{"compound": "dissociative ionization of gaseous SnH2Br into SnH2 + Br⁺ + 2 e⁻ by electron impact", "method": "r²SCAN-D4//ωB97X-D3(BJ)", "remark": "not checked against measurements", "thermodynamic energy threshold E_thr at 0 K [eV]": 14.36}
{"compound": "gas-phase reaction Hf(NMe2)3(OEt) → Hf(NMe2)2(OEt) + NMe2", "method": "PBE0-D3(BJ)", "R(Hf-N_LG) in the reactant, LG = leaving group [Å]": 2.035, "sum of Wiberg-Mayer bond orders to the leaving ligand": 0.95, "relaxed force constant of the bond that breaks [N/m]": 303, "Bader charge of the leaving ligand in the reactant [e]": -0.60, "vertical electronic dissociation energy (unrelaxed fragments) [kJ/mol]": 402}
{"compound": "amorphous InGaZnO_x (In/Ga/Zn molar ratio 2/1/1)", "system": "O atom (bonded to 2 In and 1 Ga; 2.98 Å from the defect) at an O vacancy holding one H (charge -1; as H on metal; the missing O was bonded to 3 In and 1 Zn; nearest metals Zn at 1.8 Å, In at 2.2 Å, In at 2.7 Å, In at 2.8 Å and In at 3.4 Å)", "method": "r²SCAN", "remark": "not checked against measurements; a learned potential made the glass; it may ionize in a larger cell; metals trap two of the electrons, and in HSE06 such forms are almost never as stable as charge +1; without the cell's charged background, about 0.2 eV higher per unit of positive charge; with the core hole its sign may differ", "O 1s binding energy shift in the initial-state approximation, relative to the O mean in the pristine film [eV]": 0.08, "initial-state O 1s core-level binding energy shift relative to the same atom in the defect-free structure [eV]": 0.27}
{"compound": "Ti-doped wurtzite Al0.75Sc0.25N with Ti on 12.5% of cation sites and charge-compensating vacancies on 4.17% of cation sites", "system": "no applied stress, one SQS realization with cell contents Al28Sc12Ti6N48", "method": "r²SCAN+rVV10", "average effective coordination number of N": 3.7, "mean bond distance of N to its bonded neighbours [Å]": 1.938}
{"compound": "reduced-density amorphous InGaZnO4 (ρ = 4.75 g cm⁻³)", "system": "In atom (bonded to 5 O; 3.56 Å from the defect) at an O vacancy (charge 0; the missing O was bonded to 2 In and 1 Zn; nearest metals In at 1.8 Å, Zn at 2.2 Å, In at 2.5 Å, Ga at 3.3 Å and In at 3.6 Å)", "method": "r²SCAN", "remark": "such values missed their lab check, which had only other elements; a learned potential made the glass; includes a lasting rearrangement of the glass", "indium-115 quadrupolar coupling C_Q [MHz]": 353, "quadrupole asymmetry parameter η": 0.20}
{"compound": "gas-phase dissociative ionization e⁻ + SiF2(SMe) → SiF(SMe)⁺ + F + 2 e⁻", "method": "ωB97M-V//ωB97X-D3(BJ)", "remark": "not checked against measurements", "thermodynamic energy threshold E_thr at 0 K [eV]": 13.51}
{"compound": "α-GaN", "system": "Si_N center, charge 0, spin 1/2, about C1 symmetry, nucleus: Ga with 3 N at 1.91 to 1.93 Å and 1 Si at 2.31 Å, 2.31 Å from the atom with the most spin", "method": "HSE06", "e²qQ/h for ⁶⁹Ga [MHz]": 32.0, "η": 0.18, "Voronoi spin population of the atom [electrons]": 0.162, "integrated s spin density inside the atomic PAW sphere [electrons]": 0.014, "net p-electron spin within the atom's projector augmented-wave sphere [electrons]": 0.097, "N_d↑ − N_d↓ in the atom's PAW sphere [electrons]": 0.022}
{"compound": "Te-doped InAs (F-43m, 5.6×10²⁰ cm⁻³, 3.12% of As sites substituted)", "system": "neutral dopants in a periodic supercell, lattice constants fixed at the undoped r2SCAN+rVV10 values, without SOC", "method": "HSE06 on r²SCAN geometries", "remark": "this method missed its lab check", "rigid-band blue shift of the absorption edge of the undoped host at the same electron density [eV]": 1.467, "electron effective mass from the plasma frequency (undoped host, rigid bands, same n) [m₀]": 0.230, "unscreened plasmon energy of the undoped host at matched electron density in the rigid-band approximation (RBA) [eV]": 1.83}
{"compound": "dimerized Ge(100)-(2×1) with one terminal Ge-H bond per dimer atom", "system": "etch step (*Ge)2(*GeH)GeH + HCl(g) → (*Ge)2GeHCl + *GeH2 (HCl breaking the Ge-Ge dimer bond), cell area 1.28 nm²", "method": "transition-state theory on HSE06-D3(BJ)//r²SCAN+rVV10 with a ωB97M-V cluster correction", "remark": "r2SCAN+rVV10 missed its lab check on barriers; a lower path may exist", "base-10 logarithm of the reaction rate in s⁻¹ per unoccupied site, starting from the gaseous reactant at 1 Torr and 25 °C": -20.9, "base-10 logarithm of the reaction rate in s⁻¹ per unoccupied site, starting from the gaseous reactant at 1 Torr and 250 °C": -10.5, "base-10 logarithm of the reaction rate in s⁻¹ per unoccupied site, starting from the gaseous reactant at 1 Torr and 600 °C": -4.8, "decadic logarithm of the barrier-crossing rate constant in s⁻¹ from the adsorbed state at 25 °C": -14.4, "decadic logarithm of the barrier-crossing rate constant in s⁻¹ from the adsorbed state at 250 °C": -3.2}
{"compound": "Ru(0001), with a quarter layer of O in hcp hollows (2×2)", "system": "C atom (bonded to H, 2 C and Pt; one of 2 alike) of intact adsorbed Pt(MeCp)Me3, coverage 0.99 per nm²", "method": "RPBE ΔSCF on r²SCAN+rVV10 geometries", "remark": "not checked against measurements; partly dissociated, with a bond stretched by over 18%", "core-level C 1s binding-energy shift (relative to C bonded to H, 2 C and Pt in gaseous Pt(MeCp)Me3, 1.43, 1.43 and 2.33 Å from its heavy neighbours, after adding the adsorbate-free surface's work function) [eV]": -0.85}
{"compound": "amorphous Ga-Zn-O with Ga:Zn = 1:2", "system": "Ga atom (bonded to 4 O; 3.16 Å from the defect) at an O vacancy holding two H (charge 0; as two H on metals; the missing O was bonded to 2 Ga and 1 Zn; nearest metals Ga at 1.8 Å, Zn at 2.0 Å, Zn at 2.5 Å, Zn at 2.6 Å and Zn at 3.5 Å)", "method": "HSE06 on r²SCAN geometries", "remark": "such values missed their lab check; a learned potential made the glass; includes a lasting rearrangement of the glass", "quadrupole interaction constant C_Q of the ⁷¹Ga nucleus [MHz]": 15.5}
{"compound": "an O vacancy in amorphous In-Zn oxide (In:Zn = 1:5)", "system": "150-atom sample no. 3", "method": "r²SCAN", "remark": "a learned potential made the glass; not checked against measurements", "mean energy over all O sites relative to the most stable form found, charge +2, each only locally relaxed [eV]": 1.64, "std. dev. of the energy over all O sites, charge +2, locally relaxed structures [eV]": 0.63}
{"compound": "sphalerite-type GaN with B occupying 20.8% of the cation sublattice", "system": "no applied stress, one SQS realization with cell contents Ga38B10N48", "method": "HSE06 on r²SCAN+rVV10 geometries", "remark": "this method missed its lab check", "theoretical VBM–CBM gap (counting any defect levels) [eV]": 3.59}
{"compound": "reaction Co(Me-amd)2* → Co(CH3NC(CH2)NCH3)(Me-amd)* + H* on Si-terminated CoSi2(111)", "system": "Me-amd: N,N'-dimethylacetamidinate", "method": "rev-vdW-DF2", "length of the breaking C-H bond in the transition state [Å]": 1.46, "imaginary frequency of the transition state (magnitude, rigid slab) [cm^-1]": 1105, "q_Bader(ads) at the TS [e]": -1.76, "zero-point energy contribution to the forward activation barrier [eV]": -0.19}
{"compound": "the reaction WCl5(g) + 9/2 SiH3N(CH3)2(g) → WSi2(s) + 9/2 HN(CH3)2(g) + 5/2 SiCl2(g) + 9/2 H2(g)", "method": "optB88-vdW//rev-vdW-DF2", "remark": "this method missed its lab check, putting depositions too far uphill", "reaction energy from total electronic energies [eV]": 0.87, "Gibbs free energy of reaction at 200 °C and 1 bar partial pressure of each gas [eV]": -2.63, "Gibbs free energy of reaction at 300 °C and 1 bar partial pressure of each gas [eV]": -3.35, "Gibbs free energy of reaction at 400 °C and 1 bar partial pressure of each gas [eV]": -4.07}
{"compound": "Al0.75Sc0.25N (wurtzite), La content 8.33% of cation sites", "system": "(0001) film under 0% biaxial strain, one quasirandom Al32Sc12La4N48 supercell, lowest of the unconstrained polarization-reversal paths found, 48 f.u. reversed", "method": "r²SCAN", "remark": "not checked against measurements", "barrier height for polarization switching [meV per formula unit]": 58.8}